Interstitial silicon (Si_{i}) in ordered AlSb0.125As0.875 (space group F-43m) (chemically ordered alloy) was studied in DFT (r2SCAN), where its distance from the Si atom to its nearest neighbour, Al (charge +2) equals 2.62 Å, its distance from the Si atom to its nearest neighbour, Al (charge +1) equals 2.47 Å and its distance from the Si atom to its nearest neighbour, As (charge 0) equals 2.51 Å.